formula, system, theory, remark, "binding energy of occupied level 6 (counted from the highest, with levels of like energy grouped) [eV]", "binding energy of occupied level 7 (counted from the highest, with levels of like energy grouped) [eV]", "binding energy of occupied level 8 (counted from the highest, with levels of like energy grouped) [eV]", "binding energy of occupied level 9 (counted from the highest, with levels of like energy grouped) [eV]", "binding energy of occupied level 10 (counted from the highest, with levels of like energy grouped) [eV]"
gaseous ClO3F, name: fluorotrioxochlorine, G0W0@ωB97X-D3(BJ)//ωB97X-D3(BJ), not checked against measurements, 20.2, 21.6, 24.3, 35.3, 38.4